DFT results

- Cu8Ag (space group R-3, #148): GFN1-xTB (tight binding) structural energy difference relative to the P-31m form 2.17 meV per atom